DFT results

r2SCAN gives Ag1 Cs2 F4 (I4/mmm, No. 139) an interband ε2 (0.5 eV) of 2.9, an interband ε2 (0.75 eV) of 2.7, an interband ε2 (1 eV) of 1.6, an interband ε2 (1.25 eV) of 0.63, an interband ε2 (1.5 eV) of 0.46 and an interband ε2 (2 eV) of 0.03.